{"compound": "hexagonal rhenium nitride (Re3N)", "space_group": "P-6m2", "system": "(11-20) in-plane biaxial strain of +3%", "method": "PBE+SOC", "density of electronic states g(E) within roughly 0.2 eV on either side of the Fermi level [states/eV per atom]": 0.491, "avg. Fermi velocity v_F [10⁵ m/s]": 5.306}
{"compound": "tetragonal copper nickel lead sulfide (Cu2NiPbS4)", "space_group": "I-4", "system": "uniaxial strain ∥ [001]: +1.6%", "method": "revTPSS", "density of electronic states g(E) within roughly 0.2 eV on either side of the Fermi level [states/eV per atom]": 0.668}
{"compound": "monoclinic Li4HgGeO4", "space_group": "C2/m", "system": "pressurized to 3 GPa", "method": "DFT-PBE", "density of electronic states g(E) within roughly 0.2 eV on either side of the Fermi level [states/eV per atom]": 0.162}
{"compound": "rhombohedral gold vanadium oxide (AuVO2)", "space_group": "R-3m", "method": "DFT-r2SCAN", "density of electronic states g(E) within roughly 0.2 eV on either side of the Fermi level [states/eV per atom]": 0.436, "avg. Fermi velocity v_F [10⁵ m/s]": 3.253, "spin polarization P close to the Fermi level [%]": 85.48, "highest spin moment of any atom [μB]": 0.872}
{"compound": "hexagonal intermetallic AgAu4Pd", "space_group": "P-6m2", "system": "pressurized to 6 GPa", "method": "DFT-r2SCAN", "remark": "doubtful", "density of electronic states g(E) within roughly 0.2 eV on either side of the Fermi level [states/eV per atom]": 0.304}
{"compound": "rock-salt HfN", "method": "WC", "density of electronic states g(E) within roughly 0.2 eV on either side of the Fermi level [states/eV per atom]": 0.305, "avg. Fermi velocity v_F [10⁵ m/s]": 10.85}
{"compound": "trigonal zirconium tantalum aluminum carbide (Zr3TaAl2C2)", "space_group": "P3m1", "system": "uniaxial strain ∥ [0001]: -0.75%", "method": "DFT-r2SCAN", "density of electronic states g(E) within roughly 0.2 eV on either side of the Fermi level [states/eV per atom]": 0.343, "elastic strain energy [meV atom⁻¹]": 0.581, "uniaxial tensile stress (negative in compression) [GPa]": -1.533}
{"compound": "tetragonal titanium oxide (TiO)", "space_group": "P42/mmc", "system": "pressurized to 10 GPa", "method": "DFT-r2SCAN", "remark": "doubtful", "density of electronic states g(E) within roughly 0.2 eV on either side of the Fermi level [states/eV per atom]": 0.470}